DFT results

cubic InSb(110)/orthorhombic LaInO3(100) stack / r2SCAN+rVV10 with HSE06 band edges / valence band discontinuity ΔEv (positive if higher in InSb): 2.79 eV / conduction band discontinuity ΔEc (positive if higher in InSb): -1.47 eV